Simulation summary

r2SCAN+rVV10 predicts that Hf3S2Te4 (P3m1) (remark: doubtful: it includes the strain energy of another functional's geometry) has a formation enthalpy of -1.26 eV/atom.